Calculations on a vacuum-separated ZrO2 (001) slab containing 6 cation planes and constructed from the tetragonal structure (space group P42/nmc) (indexed with a = 3.6 Å, b = 3.6 Å, c = 5.2 Å, 1 × (O → 2 Cl) per 26 Å² surface cell on each side) with HSE06 on r2SCAN+rVV10 geometries (remark: not checked against measurements; the bare film is only metastable; it may have no barrier to the lower form; only metastable) yield an energy change from the bare film (per O replaced by 2 Cl, taking up HCl and giving off H2O, negative if favorable) of -0.168 eV and a change in ionisation energy from the bare film (from the bulk band edge, mean of both faces) of 1.32 eV.
With PBEsol on r2SCAN+rVV10 geometries, we obtain for a Pca2_1 HfO2 (011) slab in vacuum (8 cation layers) (polar axis along c, 1 HCl adsorbed on each surface per 37 Å² cell) (remark: not checked against measurements; includes the effect of the field from its faces' net charge; the bare film is only metastable; it may have no barrier to the lower form; only metastable) an energy change from the bare film (per HCl taken up, negative if favorable) of -2.231 eV.
Calculations on a free-standing (001) film of 6 cation layers cut from antipolar orthorhombic (Pbca) Hf0.5Zr0.5O2 (indexed on a 10.0 × 5.2 × 5.1 Å cell, Hf and Zr in alternate planes, with 2 × (O replaced by 2 F) on each face per 53 Å² cell) with PBEsol on r2SCAN+rVV10 geometries (remark: not checked against measurements; the bare film is only metastable) yield an energy change from the bare film (per O replaced by 2 F, taking up HF and giving off H2O, negative if favorable) of -2.884 eV.